InGaZnO4 (amorphous), In atom (bonded to 6 O; 3.62 Å from the defect) at an O vacancy (charge +2; the missing O was bonded to 2 Ga and 1 Zn; nearest metals Zn at 1.9 Å, Ga at 2.1 Å, Ga at 2.7 Å, In at 3.6 Å and Ga at 3.8 Å) / HSE06 on r2SCAN geometries (remark: such values missed their lab check, which had only other elements; a learned potential made the glass; includes a lasting rearrangement of the glass) / quadrupole coupling C_Q of ¹¹⁵In: -328 MHz
(101) facet of SiO2 in the α-cristobalite phase capped with 4.9 NH2 per nm², surface Si atom (bonded to 4 O; 2.4 Å below the surface's top heavy atom; one of 4 alike) / HSE06 ΔSCF on r2SCAN+rVV10 geometries (remark: its lab check passed, but had no case like this; one of several forms of this termination; the surface is metastable, as it has a lower form) / core-level Si 2p3/2 binding energy (from the vacuum level, calibrated to one measured line): 107.13 eV / core-level Si 2p3/2 binding-energy shift (relative to the substrate's own line): 0.09 eV
Ru(0001) (clean surface), reaction Ru(tmm)(CO)3 → Ru(tmm)(CO)2* + CO* (Ru(tmm)(CO)3 = tricarbonyl(trimethylenemethane)ruthenium) at a full inhibitor layer of aniline (bound by aniline → C6H6N* + ½ H2; 1.9 per nm²), 1.57 nm² surface unit cell / r2SCAN+rVV10 (remark: not checked against measurements) / transition-state energy (relative to the separated reactants): -3.72 eV / activation barrier (from the adsorbed state): 0.11 eV / shift of the transition-state energy by the inhibitor (inhibited less uninhibited surface, each at its best site): 0.22 eV / reaction energy (from the separated reactants to the adsorbed products): -4.05 eV
free-standing cubic (P-43m) HfO2(111) slab with 8 cation layers, clean slab with symmetry constraints / one-shot HSE06 on r2SCAN+rVV10 orbitals and geometries (remark: this method missed its lab check; keeps its phase only while its symmetry is held; the k-mesh can miss a band edge) / ionisation energy (from the bulk band edge, face with the higher vacuum level): 8.41 eV / ionisation energy (from the bulk band edge, face with the lower vacuum level): 8.36 eV
Mo [Im-3m], interstitial He at the 1/2⟨111⟩ screw dislocation, Burgers vector 1/2⟨111⟩, line along ⟨111⟩, one defect per 8.1 Å of line / PBEsol / distance from He to its nearest atom (at the core): 1.84 Å / Löwdin charge of He (at the core): 0.21 e / distance of its best site from the core's centre: 0.7 Å / excess Voronoi volume of its best site in the clean core: 2.8 %